First-principles data

amorphous SiO2 with a surface OH density of 4.1 nm⁻², C atom (in C7H20NSi, which has no bond to the surface; bonded to 3 H and Si; one of 3 alike) of reacted SiMe3(NEt2) (turned into C7H20NSi (with H from the slab, with no bond to the surface)), at a coverage of 0.69/nm² | PBEsol ΔSCF on r2SCAN+rVV10 geometries (remark: its lab check passed, but had no case like this; one small patch, and a learned potential made the glass; the surface is metastable, as it has a lower form; other products may be lower) | C 1s core ionization energy (relative to the vacuum level of the surface with no adsorbate, calibrated using one experimental peak) 290.03 eV